Calculated properties

A Ga atom (bonded to 4 O; 3.67 Å from the defect) at interstitial H (charge +1; as a hydroxyl; nearest metals Ga at 2.6 Å, In at 2.6 Å, Zn at 2.6 Å, Zn at 2.9 Å and Ga at 3.2 Å) in InGaZnO₄ in the amorphous state was studied in r2SCAN meta-GGA (remark: such values missed their lab check; a learned potential made the glass; includes a lasting rearrangement of the glass; the sign means little, as η is near 1), where its NQCC C_Q for Ga-71 equals 15.8 MHz and its quadrupole asymmetry parameter η equals 0.97.